Computed values

Calculations on Ba₇Ir₁₂B₁₂ [R-3m] with r2SCAN yield a width of the hyperbolic range of photon energy of 0.00 eV, a chroma C* of 1, a lightness L* of 71, a redness a* of 0.00, a yellowness b* of 1 and a least plasma energy over polarisations of 1.62 eV.
Calculations on CaAgZn [Pnma] with r2SCAN yield a width of the hyperbolic range of photon energy of 0.00 eV, a chroma C* of 2, a lightness L* of 88, a redness a* of -2, a yellowness b* of 1 and a least plasma energy over polarisations of 4.50 eV.
With r2SCAN, we obtain for C14 CaAl₂ [P6₃/mmc] a width of the hyperbolic range of photon energy of 0.00 eV, a chroma C* of 3, a lightness L* of 80, a redness a* of 1, a yellowness b* of -3 and a least plasma energy over polarisations of 4.45 eV.
Calculations on TiMoTc2 [Fm-3m] with r2SCAN yield a width of the hyperbolic range of photon energy of 0.00 eV, a chroma C* of 3, a lightness L* of 82, a redness a* of 3, a yellowness b* of -1 and a least plasma energy over polarisations of 4.18 eV.
With r²SCAN+rVV10, we obtain for Ta₂SiCS₄ [P-3m1] a width of the hyperbolic range of photon energy of 0.00 eV, a chroma C* of 6, a lightness L* of 64, a redness a* of -4, a yellowness b* of 4 and a share of sunlight that a flat surface absorbs of 68 %.
With r2SCAN, we obtain for BaSn [Pm-3m] a width of the hyperbolic range of photon energy of 0.00 eV, a chroma C* of 12, a lightness L* of 78, a redness a* of 11, a yellowness b* of 6 and a least plasma energy over polarisations of 5.13 eV.
Calculations on TlHfS₂ [P6₃/mmc] with r2SCAN yield a width of the hyperbolic range of photon energy of 0.82 eV, a chroma C* of 4, a lightness L* of 53, a redness a* of 2, a yellowness b* of -3 and a least plasma energy over polarisations of 1.21 eV.
With r2SCAN, we obtain for CaHgC₄ [P6/mmm] a width of the hyperbolic range of photon energy of 0.00 eV, a chroma C* of 5, a lightness L* of 71, a redness a* of -3, a yellowness b* of -4 and a least plasma energy over polarisations of 1.85 eV.
With r2SCAN, we obtain for ThW₂SiC [Cmcm] a width of the hyperbolic range of photon energy of 0.00 eV, a chroma C* of 7, a lightness L* of 77, a redness a* of 2, a yellowness b* of 6 and a least plasma energy over polarisations of 2.60 eV.
With r²SCAN+rVV10, we obtain for Hf₂Sb₃Te [Cm] a width of the hyperbolic range of photon energy of 0.00 eV, a chroma C* of 3, a lightness L* of 75, a redness a* of -3, a yellowness b* of 1 and a least plasma energy over polarisations of 2.50 eV.
With r²SCAN+rVV10, we obtain for NbMoSi₄ [P4/mmm] a width of the hyperbolic range of photon energy of 0.00 eV, a chroma C* of 4, a lightness L* of 76, a redness a* of -4, a yellowness b* of -2 and a least plasma energy over polarisations of 2.33 eV.
Calculations on ScZr₃S₆ [C2/m] with r2SCAN yield a width of the hyperbolic range of photon energy of 0.38 eV, a chroma C* of 13, a lightness L* of 50, a redness a* of 3, a yellowness b* of -13 and a least plasma energy over polarisations of 3.02 eV.
With r²SCAN+rVV10, we obtain for Zr₂CH₂ [P-3m1] a width of the hyperbolic range of photon energy of 0.00 eV, a chroma C* of 6, a lightness L* of 76, a redness a* of 0.00, a yellowness b* of 6 and a least plasma energy over polarisations of 4.29 eV.
Calculations on CsFe₂P₂ [I4/mmm] with r²SCAN+rVV10 yield a width of the hyperbolic range of photon energy of 0.27 eV, a chroma C* of 7, a lightness L* of 61, a redness a* of 6, a yellowness b* of 2 and a least plasma energy over polarisations of 0.46 eV.
Calculations on Sr₂Mg₃Zn [P6₃/mmc] with r2SCAN yield a width of the hyperbolic range of photon energy of 0.00 eV, a chroma C* of 2, a lightness L* of 86, a redness a* of 2, a yellowness b* of 0.00 and a least plasma energy over polarisations of 2.78 eV.
With r²SCAN+rVV10, we obtain for Lu₅Zn₂N₅ [I4/mmm] a width of the hyperbolic range of photon energy of 0.00 eV, a chroma C* of 5, a lightness L* of 58, a redness a* of 0.00, a yellowness b* of -5 and a least plasma energy over polarisations of 1.54 eV.
Calculations on Ru₂RhPt₄H [I4/mmm] with r2SCAN yield a width of the hyperbolic range of photon energy of 0.00 eV, a chroma C* of 2, a lightness L* of 89, a redness a* of 0.00, a yellowness b* of 2 and a least plasma energy over polarisations of 5.29 eV.
With r2SCAN, we obtain for ThB₂ [P6/mmm] a width of the hyperbolic range of photon energy of 0.00 eV, a chroma C* of 7, a lightness L* of 79, a redness a* of 1, a yellowness b* of -7 and a least plasma energy over polarisations of 4.33 eV.
Calculations on CaIn7Ga [Fmm2] with r2SCAN yield a width of the hyperbolic range of photon energy of 0.00 eV, a chroma C* of 1, a lightness L* of 94, a redness a* of 0.00, a yellowness b* of 1 and a least plasma energy over polarisations of 6.60 eV.
Calculations on SrNiZnSi [Cmcm] with r2SCAN yield a width of the hyperbolic range of photon energy of 0.00 eV, a chroma C* of 15, a lightness L* of 79, a redness a* of 1, a yellowness b* of 15 and a least plasma energy over polarisations of 4.34 eV.
Calculations on NbAg4S2 [P321] with r²SCAN+rVV10 yield a width of the hyperbolic range of photon energy of 0.28 eV, a chroma C* of 3, a lightness L* of 70, a redness a* of 3, a yellowness b* of 2 and a least plasma energy over polarisations of 1.78 eV.
Calculations on Ti₄MoC₅ [R-3m] with r2SCAN yield a width of the hyperbolic range of photon energy of 0.00 eV, a chroma C* of 3, a lightness L* of 72, a redness a* of 1, a yellowness b* of -3 and a least plasma energy over polarisations of 3.41 eV.
With r2SCAN, we obtain for Li₂AuSn₂ [I4₁/amd] a width of the hyperbolic range of photon energy of 0.00 eV, a chroma C* of 11, a lightness L* of 65, a redness a* of 4, a yellowness b* of -10 and a least plasma energy over polarisations of 4.14 eV.
With r2SCAN, we obtain for SrPtCd [Pnma] a width of the hyperbolic range of photon energy of 0.00 eV, a chroma C* of 4, a lightness L* of 75, a redness a* of 4, a yellowness b* of -1 and a least plasma energy over polarisations of 3.75 eV.